Compound	System	Theory	Remark	Bader charge of the attacked Ge [e]	Bader charge of the leaving Ge [e]	Bader charge of the molecule's O [e]	Bader charge of the transferred H [e]
glassy GeSe	reaction Ge-Ge + CH3OH → Ge-OCH3 + H-Ge of one molecule with one Ge-Ge bond, at one 2.55 Å bond picked for a low transition state, with the attacked Ge bonded to 1 Se and 3 Ge, and the leaving Ge to 3 Se and 1 Ge at angles of 110°, 110° and 127° to the bond, at the transition state	r²SCAN+rVV10	a learned potential made the glass; other bonds change too; the highest of 2 saddles; a higher saddle may lie on the way	0.69	0.79	-1.15	0.12